{"compound": "ZrNb2CN2(10-10)", "space_group": "P-3m1", "system": "8.2 Å slab", "method": "r2SCAN+SOC", "density of states within about 0.2 eV of the Fermi level [states/eV per atom]": 0.319}
{"compound": "Ag3GaAl2(0 1 0)", "space_group": "Pmmn", "system": "4.4 Å slab", "method": "r²SCAN", "density of states within about 0.2 eV of the Fermi level [states/eV per atom]": 0.446}
{"compound": "Hf4SbAsP2", "space_group": "P-6m2", "method": "rev-vdW-DF2", "density of states within about 0.2 eV of the Fermi level [states/eV per atom]": 0.216}
{"compound": "Ag8Ge", "space_group": "I4/mmm", "method": "HSE06", "density of states within about 0.2 eV of the Fermi level [states/eV per atom]": 0.211}
{"compound": "Ti4C3Bi(11-20)", "space_group": "R-3m", "system": "7.9 Å slab", "method": "PBEsol", "density of states within about 0.2 eV of the Fermi level [states/eV per atom]": 0.653}
{"compound": "Pt2AgB(11-20)", "space_group": "R3m", "system": "9.1 Å slab", "method": "r²SCAN", "density of states within about 0.2 eV of the Fermi level [states/eV per atom]": 0.312}
{"compound": "Nb5Pd4Au(1 0 1)", "space_group": "P4/mmm", "system": "11.1 Å slab", "method": "LDA", "density of states within about 0.2 eV of the Fermi level [states/eV per atom]": 0.952}
{"compound": "AuCu3-type YbTl3(1 1 1)", "system": "5.4 Å slab", "method": "HSE06", "remark": "doubtful", "density of states within about 0.2 eV of the Fermi level [states/eV per atom]": 0.386}